threefold-coordinated oxygen vacancy in HfO2 at Δμ(O) = −3 eV by hybrid DFT (HSE06) -> depth of the first electron 2.10 eV, relaxation energy of the first electron 1.28 eV, correlation energy U 0.515 eV, binding energy 0.000 eV